Computed values

Formula, System, Theory, Remark, Quadrupole coupling C_Q of ²H [MHz], Field-gradient asymmetry η
amorphous InGaZnO4 (cooled at 270 K/ps), "H atom (of a hydroxyl; nearest O at 0.971 and 2.51 Å; its O has Ga at 1.90 Å (which has 4 O), In at 2.30 Å (6 O)) at interstitial H (charge -1; as a hydroxyl; nearest metals Ga at 2.4 Å, In at 2.6 Å, In at 2.6 Å, Zn at 3.0 Å and Ga at 3.2 Å)", LAK on r2SCAN geometries, "such values missed their lab check, which had only other elements; a learned potential made the glass; it may ionize in a larger cell; metals trap two of the electrons, and in HSE06 such forms are almost never as stable as charge +1; includes a lasting rearrangement of the glass", 0.283, 0.04